DFT results

Ca3(BO3)As (space group P6_3/mmc) | r2SCAN + spin-orbit coupling | spin-splitting energy ΔE (VB) 0.00 meV | valence-band spin-splitting coefficient α 0.00 eV Å | CB spin splitting 0.00 meV | CB spin-splitting coefficient α 0.00 eV Å
Cs2YbBrCl3 (space group I4mm) | r2SCAN + spin-orbit coupling | spin-splitting energy ΔE (VB) 0.00 meV | CB spin splitting 0.00 meV